Q: What does LDA give for Au9AgIn2 (space group P4/mmm)?
A: The density of states within about 0.4 eV of the Fermi level is 0.315 states/eV per atom.

Q: What does PET-OMat-S (machine-learned potential) give for Ni6Co3Mn (space group P2_1/m)?
A: The elastic Debye temperature is 470.1 K.

Task: estimate the HSE12 result for Cd substituting for Sb in AgAu5Sb (space group P4/mmm) (1 in 4).
Answer: density of states within about 0.4 eV of the Fermi level 0.273 states/eV per atom

Q: What does r2SCAN+D3(BJ)+SOC give for a sheet of SnPt3S2Se6 (space group Pm) (2 layers) (remark: doubtful)?
A: The ionization energy is 5.89 eV.

Q: What does HISS give for the (100) surface plane of Ni5Fe4 (space group I4/mmm) (7.5 Å film)?
A: The work function is 3.97 eV.

Task: estimate the PBEsol result for a 2D sheet of AgBSe2.
Answer: electron affinity 4.23 eV

Q: What does r2SCAN+SOC give for a neutral Ir vacancy (site 1 of 3) in ZnIr4La2Ge3 (space group P-4m2) (30-atom cell, from the pure elements) (remark: doubtful: it includes the strain energy of another functional's geometry)?
A: The formation energy is 1.54 eV.

Q: What does HSE06+D3(BJ) give for Zr2TiHfSe2O10 (space group Cm) (remark: doubtful: it includes the strain energy of another functional's geometry)?
A: The formation energy is -2.36 eV per atom.

Task: estimate the PBEsol result for a neutral Sb vacancy (4-fold site) in AuPd4La2Sb3 (space group P-4m2) (30-atom cell, from the pure elements).
Answer: formation energy 2.44 eV

Q: What does r2SCAN+rVV10+SOC give for MoTaSe4 (space group Pmma) (remark: doubtful: it includes the strain energy of another functional's geometry)?
A: The formation energy is -0.83 eV per atom.

Q: What does r2SCAN give for a neutral Hf vacancy in TaHfScO6 (space group P4_2nm) (36-atom cell, from the pure elements)?
A: The formation energy is 17.76 eV.

Q: What does r2SCAN give for the (010) surface plane of Ni4PtFe2 (space group Cm) (6.4 Å film)?
A: The work function is 4.34 eV.

Q: What does PET-OMat-S (machine-learned potential) give for Ga5InPt10 (space group P2/m)?
A: The formation energy is -0.51 eV per atom.

Task: estimate the r2SCAN+rVV10+SOC result for the (100) surface plane of BiIrS (space group Pca2_1) (6.1 Å film).
Answer: ionization energy 4.57 eV

Q: What does r2SCAN+D3(BJ) give for La4In2O (space group I4/mmm)?
A: The formation energy is -1.25 eV per atom.

Task: estimate the r2SCAN+rVV10 result for Bi substituting for Co in B2 CoTi (1 in 16).
Answer: density of states within about 0.4 eV of the Fermi level 0.725 states/eV per atom, spin polarisation near the Fermi level 61.28 %, net spin moment of the cell 15.94 μB and largest spin moment on one atom 1.539 μB